VW7Mo4Pd4 [#107] by PBEsol => elastic Debye temperature 350.9 K
La3Ag4Sn2Ge2 [#12] by PBEsol (remark: doubtful: it relaxed to a cell whose proportions differ from the given one's by over 8%) => elastic Debye temperature 284.3 K
K3NaNb4O12 [#229] by SevenNet-l3i5+D3(BJ) (machine-learned potential) => elastic Debye temperature 670.9 K
Y4BiTe3 [#65] by r²SCAN => elastic Debye temperature 229.8 K
TaAu2 [Cmmm] by PBEsol => elastic Debye temperature 256.0 K
Si3Ge2Sn [#8] by PBEsol => elastic Debye temperature 394.6 K
CaPdGe [#14] by PBEsol => elastic Debye temperature 266.3 K
Pd2AsSe [#14] by PBEsol => elastic Debye temperature 232.4 K